DFT results

Q: What does r²SCAN+SOC give for the (110) ordered W0.5Mo0.5Si2 surface in Imma (5.9 Å slab) (remark: doubtful: it includes the strain energy of another functional's geometry)?
A: The γ_surf is 2.52 J/m2.

Q: What does DFT (PBE) give for the (111) surface of NiSi2 in Fm-3m (9.3 Å film) (remark: doubtful: it includes the strain energy of another functional's geometry)?
A: The γ_surf is 0.99 J/m2.

Task: estimate the DFT (PBEsol) result for the (100) facet of cuprostibite (dicopper antimonide) (7.9 Å slab).
Answer: γ_surf 1.00 J/m2

Task: estimate the WC result for the (10-10) wurtzite zinc telluride surface in P63mc (15.1 Å slab) (remark: doubtful: it includes the strain energy of another functional's geometry).
Answer: γ_surf 0.36 J/m2
In the lab, ZnTe (F-43m) shows a surface energy of 0.56 J/m² ((110) face, fracture energy, fracture experiments).

Q: What does PET-OMAD-S+D3(BJ) (machine-learned potential) give for the (11-20) 2H-aluminum phosphide surface (7.8 Å slab)?
A: The γ_surf is 1.21 J/m2.

Q: What does MACE-MPA-0 (machine-learned potential) give for the (001) Al3Ni2Rh surface in C2/m (6.2 Å slab)?
A: The γ_surf is 1.45 J/m2.

Task: estimate the DFT-LDA result for the (100) surface of orthorhombic PtSi in Pnma (8.4 Å film) (remark: doubtful: it includes the strain energy of another functional's geometry).
Answer: γ_surf 1.88 J/m2

Task: estimate the DFT (PBEsol) result for the (11-20) Zr2Hf2C3N surface in R-3m (4.9 Å slab).
Answer: γ_surf 3.68 J/m2